## Zr/In₂AsP (110) Schottky contact
r²SCAN with HSE06 band edges results
remark: this method failed a lab check: a barrier's change between two contacts on one III–V crystal; this method failed a lab check: a barrier's change between two nitrides or other such compounds on Si or Ge
electron barrier height: -0.01 eV
hole barrier height: 0.76 eV

## cubic ZrIr₃ (111)/trigonal GeO₂ (101̄0) contact
r²SCAN+rVV10 with HSE06 band edges results
remark: this method failed a lab check: a barrier's change between two metals on one substrate
electron barrier height: 1.56 eV
hole barrier height: 3.87 eV

## Pt3Si on AlGaN2(000-1)
r²SCAN with HSE06 band edges results
remark: this method failed its lab check
electron barrier height: 1.95 eV
hole barrier height: 2.23 eV

## LaRh2 on 4H-SiC(000-1)
r²SCAN with HSE06 band edges results
remark: this method failed its lab check
electron barrier height: 1.23 eV
hole barrier height: 1.91 eV

## MoSi₂N₄ monolayer in contact with Bi (011̄2)
r²SCAN+rVV10 with HSE06 band edges results
remark: this method failed a lab check: a barrier's change between two contacts, against spectra
electron barrier height: 0.396 eV
hole barrier height: 1.981 eV

## monolayer phosphorene on Pt(111)
r²SCAN+rVV10 with HSE06 band edges results
remark: this method failed a lab check: a barrier's change between two contacts, against spectra
electron barrier height: 0.388 eV
hole barrier height: 1.129 eV

## Nb/O-terminated diamond (111) Schottky contact
r²SCAN with HSE06 band edges results
remark: this method failed its lab check
electron barrier height: 3.34 eV
hole barrier height: 1.95 eV

## Zr₂Rh/Cd₂SeTe (001) Schottky contact
r²SCAN with HSE06 band edges results
remark: this method failed its lab check
electron barrier height: -0.27 eV
hole barrier height: 1.37 eV

## Mo₂C/AlGaN₂ (0001) Schottky contact
r²SCAN with HSE06 band edges results
remark: this method failed its lab check
electron barrier height: 2.37 eV
hole barrier height: 1.82 eV

## cubic LuPd (111)/cubic K₂SiF₆ (111) contact
r²SCAN+rVV10 with HSE06 band edges results
remark: this method failed a lab check: a barrier's change between two metals on one substrate
electron barrier height: 3.08 eV
hole barrier height: 7.13 eV

## TiGa3 on 3C-SiC(110)
r²SCAN with HSE06 band edges results
remark: this method failed its lab check
electron barrier height: 0.46 eV
hole barrier height: 1.77 eV

## ScGe/SiGe (110) Schottky contact
r²SCAN with HSE06 band edges results
electron barrier height: 0.65 eV
hole barrier height: 0.39 eV

## MoSe₂ monolayer in contact with HfSiS
r²SCAN+rVV10 with HSE06 band edges results
remark: this method failed a lab check: a barrier's change between two contacts, against spectra
electron barrier height: 0.954 eV
hole barrier height: 0.851 eV

## Nb₅Te₄/CdZnTe₂ (110) Schottky contact
r²SCAN with HSE06 band edges results
remark: this method failed its lab check
electron barrier height: 0.78 eV
hole barrier height: 0.69 eV

## Os(0001) on Zr-ended SrZrO3(010) (orthorhombic perovskite structure)
r²SCAN+rVV10 with HSE06 band edges results
electron barrier height: 2.13 eV

## Al₂Sn₂O₇ on top of WSe₂ monolayer
r²SCAN with hybrid band edges results
remark: a learned potential made the glass; this method failed its lab check
electron barrier height: -1.092 eV
hole barrier height: 3.667 eV

## TiFe on Si(001)
r²SCAN with HSE06 band edges results
remark: this method failed its lab check
electron barrier height: 0.43 eV
hole barrier height: 0.69 eV

## TiN (001)/anatase-structured TiO₂ (001)
r²SCAN+rVV10 with HSE06 band edges results
electron barrier height: 0.01 eV

## TiN (001)/GaN (101̄0)
r²SCAN+rVV10 with HSE06 band edges results
electron barrier height: 0.86 eV
expt.: TiN on GaN: Schottky barrier for electrons 0.61 eV

## cubic La (110)/orthorhombic Sr₃SiO (100) contact
r²SCAN+rVV10 with HSE06 band edges results
remark: this method failed a lab check: a barrier's change between two metals on one substrate
electron barrier height: 0.56 eV
hole barrier height: 0.12 eV

## SnS monolayer in contact with Pd (100)
r²SCAN+rVV10 with HSE06 band edges results
remark: the sheet didn't stay whole; this method failed a lab check: a barrier's change between two contacts, against spectra
electron barrier height: 0.853 eV
hole barrier height: 1.285 eV

## cubic LaSb (100)/hexagonal ZnO (101̄0) contact
r²SCAN+rVV10 with HSE06 band edges results
remark: this method failed a lab check: a barrier's change between two metals on one substrate
electron barrier height: -0.03 eV
hole barrier height: 2.56 eV

## cubic Mo (100)/rhombohedral SrCeN₂ (101̄4) contact
r²SCAN+rVV10 with HSE06 band edges results
remark: this method failed a lab check: a barrier's change between two metals on one substrate
electron barrier height: 0.23 eV
hole barrier height: 1.74 eV

## cubic NbN (100)/tetragonal InGaP₂ (112) [zincblende (110)] contact
r²SCAN+rVV10 with HSE06 band edges results
remark: this method failed a lab check: a barrier's change between two metals on one substrate
electron barrier height: 1.08 eV
hole barrier height: 0.70 eV

## MgY on 3C-SiC(001)
r²SCAN with HSE06 band edges results
remark: this method failed its lab check
electron barrier height: 0.30 eV
hole barrier height: 1.92 eV

## Ti₀.₇Si₀.₃O₁.₂₂N₀.₅₂ on top of Ge
r²SCAN with hybrid band edges results
remark: a learned potential made the glass; this method failed its lab check
electron barrier height: 1.209 eV
hole barrier height: 2.083 eV

## P63/mcm Zr5Al3C(10-10) on Pmc21 AlInN2(100) [wurtzite (11-20)]
r²SCAN+rVV10 with HSE06 band edges results
remark: this method failed a lab check: a barrier's change between two metals on one substrate
electron barrier height: 0.97 eV
hole barrier height: 1.54 eV

## monoclinic Nb₂Se₃ (101̄)/triclinic HfZrO₄ (101) [baddeleyite (-101)] contact
r²SCAN+rVV10 with HSE06 band edges results
remark: this method failed a lab check: a barrier's change between two metals on one substrate
electron barrier height: 2.13 eV
hole barrier height: 3.24 eV

## MoSe₂ monolayer in contact with PdTe₂
r²SCAN+rVV10 with HSE06 band edges results
remark: this method failed a lab check: a barrier's change between two contacts, against spectra
electron barrier height: 0.916 eV
hole barrier height: 0.889 eV

## LaPd₃/diamond (100) Schottky contact
r²SCAN with HSE06 band edges results
remark: this method failed its lab check
electron barrier height: 4.16 eV
hole barrier height: 1.14 eV

## Pt segregated on the Ti site at the C49-TiSi₂(021)/Si(110) contact interface, 1.19 x 10^14 cm^-2
HSE06 results
remark: another sort of site lies lower; a nearly equal site gives another shift; an idealized interface; the same calculation in r2SCAN failed its lab check
electron SBH: 0.51 eV
Schottky barrier height to p-type material, φBp: 0.64 eV

## Lu₀.₇Ba₀.₃O₁.₃₅ on top of 4H-SiC
r²SCAN with hybrid band edges results
remark: a learned potential made the glass; this method failed a lab check: barrier for electrons
electron barrier height: 0.315 eV